First-principles data

A complex of a vacant carbon site and substitutional sulfur on the carbon site in 4H-SiC (P6$_3$mc) (4H polytype, charge +1, spin 1/2, on the hexagonal site of C and the quasi-cubic site of C, about Cs symmetry, nucleus: Si with 3 C at 1.88 to 1.91 Å, with the most spin, mean of 2 alike) was studied in hybrid DFT (HSE06) (remark: the isotropic part lacks core polarization), where its ²⁹Si isotropic hyperfine coupling constant equals -222 MHz and its ²⁹Si anisotropic HFCC A$_{aniso}$ (A∥ = A$_{iso}$ + 2A_aniso) equals -29.5 MHz.
Ti in place of Al at the Al$_3$Sc(111) / TaN(0001) (WC-type, Ta-terminated) coincidence interface (area per solute 0.87 nm², supercell with 1:4 surface cells, rotation angle 0°, in-plane strains in TaN of -1.6% and -1.6%) was studied in RPBE (remark: the same calculation in r2SCAN missed its lab check; an idealized interface, with no sites tried inside the TaN; the conductor would break within itself first), where its solute-induced change in the work of separation per solute atom in the Rice-Wang model, solute on the TaN side after fracture (negative = embrittling) equals 0.53 eV.
An O atom (neighbours Ga at 1.83 Å (which has 4 O), Ga at 1.83 Å (3 O), Zn at 1.99 Å (4 O); 3.3 Å from the defect) at an O vacancy (charge +1; the missing O was bonded to 2 Ga and 1 Zn; nearest metals Ga at 1.8 Å, Zn at 1.9 Å, Ga at 2.2 Å, Ga at 2.7 Å and Zn at 3.3 Å) in amorphous Ga-Zn mixed oxide with a molar Ga-to-Zn ratio of 2:1 was studied in HSE06 on r²SCAN geometries (remark: not checked against measurements; a learned potential made the glass; this form is never the stable one in HSE06), where its ¹⁷O Fermi contact term equals -52.3 MHz, its principal ¹⁷O HFCC (smallest in magnitude) equals -40.6 MHz, its ¹⁷O hyperfine principal value (intermediate in magnitude) equals -40.9 MHz and its oxygen-17 principal hyperfine parameter A of largest magnitude equals -75.5 MHz.
Within DFT (PBEsol), the band of the wag of H bonded to Ru and Si (mixed with the symmetric Ru-Si stretch of SiH bonded to three Ru; the lower in wavenumber of 2 such; one mode per cell) at the reacting site before the step Cl* + SiH3* → SiH3Cl (earlier: SiH3Cl dissociates at its bond to Cl) on bare ruthenium (0001) substrate (supercell cross-section 1.0 nm²) (remark: not checked against measurements) is found to have an infrared intensity I$_⊥$ (per cell, field perpendicular to the surface plane) of 0.1 km/mol.